{"compound": "Au₂Cu₈Si", "system": "slab cut parallel to the (100) plane, around 13 Å in thickness, indices relative to the ordered structure's axes", "method": "DFT-r2SCAN", "vacuum work function [eV]": 4.62}
{"compound": "monoclinic CaMg₅Sn₆", "space_group": "#12", "system": "(010) face, t_film = 14.3 Å", "method": "DFT-HSE06", "vacuum work function [eV]": 3.78}